{"compound": "monoclinic ZrO2", "space_group": "P21/c", "system": "Mn on Zr's site, charge +1, spin 2, about C1 symmetry, nucleus: Zr with 7 O at 2.04 to 2.28 Å, 3.14 Å from the atom with the most spin", "method": "r²SCAN on HSE06 geometries", "remark": "not checked against measurements", "⁹¹Zr quadrupole coupling constant CQ [MHz]": -21.5}